First-principles data

Ni3CuAl3 in R3m, (11-20) surface, 5.3 Å film | PBEsol | vacuum work function: 4.42 eV